Calculated properties

PBEsol0 predicts that Pb3SnO6 (R-3) (pressurized to 3 GPa) has a calculated direct gap E_g,dir of 3.611 eV. DFT-PBEsol predicts that AgErS2 (R-3m) has a magnetization M of 0.73 μB/atom. DFT-HSE06 gives YZn3N3 (P63/mmc) an atomic volume of 12.4 Å³/atom. DFT-r2SCAN predicts that Na2TlPSe4 (I-42m) (pressurized to 2 GPa) has an atomic volume of 26.3 Å³/atom.